DFT results

TiTaMoAl (Cmm2) | PET-OMAD-S (machine-learned potential) | highest zone-center phonon frequency of the computed cell 322.6 1/cm
CsCl-type cobalt monoaluminide, +3% isotropic strain within the (111) plane | r²SCAN | lowest optical phonon frequency at Γ (imaginary shown as negative) 299.7 1/cm